Calculated properties

Crystal; System; Functional; N-H bond distance [Å]; N-C bond distance [Å]; Bond length between adsorbate N and surface Ru [Å]; Vertical position with respect to the top non-H surface atom prior to adsorption [Å]
(2×2)-O/Ru(0001) (0.25 ML, hcp hollow); N atom (bonded to 2 H and C, and to Ru of the surface) of intact adsorbed (3-aminopropyl)triethoxysilane, adsorption density 0.57 nm⁻²; r2SCAN+rVV10; 1.02; 1.49; 2.25; 1.1